| Compound | Symmetry | Case | Functional | Remark | Result |
|---|---|---|---|---|---|
| α-quartz SiO2 | P3221 | C on Si's site next to a vacancy of O, net spin 1 μB at charge +1 and 0 μB at charge 0, in a metastable form at charge 0 | DFT-HSE06 | one charge is never the lowest (negative U); such values missed their lab check | relaxation energy (charge +1, from the geometry of charge 0) 3.39 eV; relaxation energy (charge 0, from the geometry of charge +1) 2.93 eV |
| c-elemental silicon | - | Oᵢ–Fᵢ, net magnetization 0 μB (q = +1), 1 μB (q = 0) | DFT-r2SCAN | one charge is never the lowest (negative U); from an extrapolated curve; such values missed their lab check | relaxation energy (charge 0, from the geometry of charge +1) 0.20 eV; Huang Rhys factor (charge 0, from the geometry of charge +1) 10 |